Simulation summary

At the r2SCAN+rVV10 level, polar orthorhombic (Pca21) HfO2 with La on 3.12% of the cation sites and P on 3.12% of the cation sites (stress-free, one quasi-random Hf30LaPO64 cell) shows an average transverse effective charge Z*T of La of 4.31 e, an average transverse effective charge Z*T of Hf of 5.20 e, an average transverse effective charge Z*T of P of 4.11 e and an average transverse effective charge Z*T of O of -2.57 e.